Computed values

We ran optB88-vdW on AgAl5S8 (space group No. 216) (P = 6 GPa) and found that its hole eff. mass (directional harmonic avg.) is 0.961 mₑ.